DFT results

With r2SCAN+rVV10, we obtain for anatase-phase TiO2 with 2 Ti replaced by V and 2 O replaced by N in a cell of 8 formula units (relaxed to zero stress, lowest-energy configuration sampled, SG P21) (remark: not checked against measurements) a nitrogen character of the valence-band-edge states of 0.41, an oxygen character of the valence-band-edge states of 0.35, a vanadium character of the valence-band-edge states of 0.18, a titanium character of the valence-band-edge states of 0.06, a Ti character of the CBM of 0.72 and a V character of the CBM of 0.19. Calculations on the gas-phase reaction Mo(CO)5 + Si(OH)(NH2)3 → MoH(OSi(NH2)3)(CO)5 (second reactant: a molecular model of a silanol on nitride; surface modeled: silicon nitride) with PBE0-D3(BJ)//ωB97X-D3(BJ) (remark: not checked against measurements) yield an enthalpy of activation at 298 K (singlet pathway, from separated reactants) of 83.4 kJ/mol. Calculations on a Cl atom (bonded to Si) of intact adsorbed SiHCl3 on clean RuAl(110) surface (coverage = 1.00/nm2) with RPBE ΔSCF on r2SCAN+rVV10 geometries (remark: not checked against measurements; at best metastable, as a reacted form is lower; the hole is probably overscreened in this small cell; a charge-transfer final state, so the main line may lie higher) yield a Cl 2p3/2 core-electron binding energy shift (ΔCEBE) relative to Cl bound to Si in an isolated SiHCl3 molecule once the adsorbate-free substrate's work function is added of -1.24 eV. Calculations on an In atom (bonded to 5 O; to 6 O without the defect; 3.78 Å from the defect) at an O vacancy holding one H (charge -1; as H on metal; the missing O was bonded to 3 In; nearest metals In at 2.0 Å, In at 2.0 Å, In at 2.2 Å, In at 3.3 Å and In at 3.8 Å) in amorphous In-Zn oxide (In:Zn = 2:1) with LAK on r2SCAN geometries (remark: such values missed their lab check, which had only other elements; a learned potential made the glass; the structure isn't a minimum in HSE06; it may ionize in a larger cell; metals trap two of the electrons, and in HSE06 such forms are almost never as stable as charge +1; includes a lasting rearrangement of the glass) yield a ¹¹⁵In C_Q of -307 MHz. Calculations on a ferroelectric o-phase (Pca21) Hf0.5Zr0.5O2 (001) layer between two grounded Ti-terminated TiN (111) contacts (8 cation planes thick, ordered alloy, rock-salt TiN strained to fit the film, abrupt single-domain model, polarization counted from cubic fluorite, polarized from bottom to top, with one O vacancy between cation planes 3 and 4 from the bottom, on a site that is threefold in the bulk, one per 79 Å², neutral cell, planes counted from the interface that the polarization points away from) with r2SCAN+rVV10 (remark: not checked against measurements; the film became distorted at an interface) yield a defect-induced band-edge shift in cation plane 7 (referenced to EF) of 0.00 eV and a defect-induced band-edge shift in cation plane 8 (referenced to EF) of 0.00 eV. With r2SCAN meta-GGA, we obtain for an O atom (bonded to 1 In, 1 Ga and 1 Zn; 3.58 Å from the defect) at an O vacancy (charge 0; the missing O was bonded to 2 In and 2 Zn; nearest metals In at 1.7 Å, In at 2.2 Å, Zn at 2.2 Å, Zn at 2.6 Å and In at 3.4 Å) in amorphous multicomponent oxide with In, Ga and Zn cations in a mole ratio of 4:2:3 (remark: not checked against measurements; a learned potential made the glass; with the core hole its sign may differ) an O 1s binding energy shift without final-state effects, relative to the O average in the defect-free film of -0.28 eV and an initial-state O 1s core-level binding energy shift relative to the same atom in the defect-free structure of -0.31 eV. Calculations on the reaction C-H* + RuO4 → C-(RuO4·H)* at a full inhibitor layer of octylphosphonic acid (bound by OctPO3H2 + OH* → PC8H18O3* + H2O; 0.7 per nm²) on methylated amorphous SiO2 with 2.8 Si-CH3/nm² and 1.4 OH/nm² (model of SiOCH) (1.45 nm² supercell) with HSE06-D3(BJ)//r2SCAN+rVV10 (remark: not checked against measurements; an unconfirmed saddle; one patch of a glass that a learned potential made; the slab may have a lower form) yield an apparent barrier (transition state vs. separated reactants) of 0.65 eV, an ETS − EIS, with the adsorbed state as initial state (IS) of 1.15 eV and a shift of the transition-state energy by the inhibitor, inhibited less uninhibited surface, each at its best site of 0.05 eV. Calculations on an In atom (neighbours O at 2.09, 2.11, 2.12, 2.15 and 2.20 Å; nearest metal Zn at 3.01 Å; 2.45 Å from the defect) at an O vacancy (charge +2; the missing O was bonded to 2 In and 1 Ga; nearest metals In at 2.2 Å, In at 2.5 Å, Ga at 3.0 Å, Ga at 3.1 Å and In at 3.3 Å) in amorphous In-Ga-Zn oxide (In:Ga:Zn = 3:1:2) with LAK ΔSCF on r2SCAN geometries (remark: not checked against measurements; a learned potential made the glass; includes a lasting rearrangement of the glass; without the cell's charged background, about 0.2 eV higher per unit of positive charge) yield a ΔEB(In 3d) with respect to the pristine-film In average of 0.48 eV. With DFT (PBEsol), we obtain for a (110) superlattice of rock-salt MgO and BeO (4 and 2 cation planes in turn, stress-free, space group P21, pseudocubic axes a ≤ b) (remark: not checked against measurements) an a-axis lattice constant of 3.894 Å, a lattice parameter b of 4.288 Å, a unit cell parameter c of 4.357 Å, a volume per formula unit of 18.16 Å^3 and a largest departure of a unit-cell angle from 90° of 3.2 deg. Calculations on an O atom (bonded to 1 In, 1 Ga and 1 Zn; 2.65 Å from the defect) at an O vacancy (charge 0; the missing O was bonded to 2 In, 1 Ga and 1 Zn; nearest metals Zn at 1.5 Å, Ga at 1.6 Å, In at 2.3 Å, In at 2.6 Å and Zn at 3.8 Å) in amorphous InGaZnO4 of low density (5.53 g/cm³) with LAK on r2SCAN geometries (remark: such values missed their lab check; a learned potential made the glass) yield a ¹⁷O quadrupole coupling constant (C_Q) of 4.29 MHz. With r2SCAN + Boltzmann transport, we obtain for Pnma Rh2Si(010) with one adsorbed Cl atom per cell (80 Å² surface cell) (remark: this method missed its lab check on pure metals; a wider cell would probably scatter more) a fraction of drift momentum lost in surface scattering, 1 - p (0 if specular) of 0.667, an excess resistivity × film thickness per surface, thick-film limit, mean over current directions of 15.67 μΩ cm nm, a surface-scattering contribution to the resistivity–thickness product per surface, thick-film limit, current along [100] of 20.98 μΩ cm nm, a surface-scattering contribution to the resistivity–thickness product per surface, thick-film limit, current along [001] of 10.35 μΩ cm nm, a diffuse scattering cross section per defect of 18.1 Å² and a Δ(ρt) relative to the clean surface, per defect per nm² of 4.25 μΩ cm nm. With ωB97X-D3(BJ), we obtain for gaseous GeOF⁻ (singlet, anion of: fluorooxogermanium) a zero-point vibrational energy (ZPVE) of 0.104 eV. With PBEsol on r2SCAN geometries, we obtain for one impact of a neutral 15 eV He atom on bare (100) face of W (incident along the normal, on a line that passes 1.19 Å from W at the top and 1.11 Å from W 1.5 Å below the top, slab at 0 K, at the moment of the greatest force on the projectile) (remark: not checked against measurements; one trajectory, not a mean) a potential energy relative to the slab at rest and the projectile at infinity of 9.60 eV. Calculations on [InF(OH)(H2O)4]⁺ in aqueous solution (octahedral, spin multiplicity 1) with ωB97M-V/SMD//B3LYP-D4 with no outer waters yield a highest occupied MO energy of -10.801 eV, a LUMO level (possibly a diffuse orbital) of 0.037 eV, a gas-to-solution transfer energy (continuum solvent model) of -472.1 kJ/mol and a μ about the COM of 17.66 D. With ωB97M-V//ωB97X-D3(BJ), we obtain for the gas-phase dissociative ionization e⁻ + GeMe(vinyl) → GeMe + C2H3⁺ + 2 e⁻ (remark: not checked against measurements) a thermochemical threshold at 0 K of 11.64 eV. With r2SCAN meta-GGA, we obtain for hafnium-doped SnO2 (space group P42/mnm) with 4.17% of the tin substituted (1.1×10²¹ dopant atoms/cm³) (neutral dopants arranged periodically, fixed undoped r2SCAN cell, without spin-orbit interaction) (remark: not checked against measurements) a mean energy of the Hf d level in the conduction band relative to the VBM of 4.94 eV, an offset from the valence band maximum to the low-energy edge of the hafnium d resonance in the conduction band of 4.72 eV, a top of the Hf d states in the conduction band, measured from the valence band maximum of 5.24 eV, an occupancy of the Hf d level in the conduction band of 0.0 % and a Hf-projected weight of the Hf d resonance in the conduction band of 36 %.